Compound; Space group; Case; Theory; BEEF-vdW ensemble uncertainty in the H adsorption energy [eV]
Nb4CoSi; P4/mcc; (211) slab; the study of adsorption in BEEF-vdW (on RPBE's structures); 0.06